DFT results

SiO₂(101) (α-cristobalite, 4.9 single silanols/nm²), band of the O-H stretch of OH bonded to Zr (the highest in wavenumber of 3 such; one mode per cell) at the reacting site before the step Zr-O-H* + HfCl4 → Zr-O-HfCl3* + HCl (earlier: ZrCl4 binds at O-H and loses Cl as HCl, then H2O replaces the grafted group's Cl with OH, releasing HCl (three times)), A_cell = 1.6 nm²; rev-vdW-DF2; mean length of the stretching bonds 0.965 Å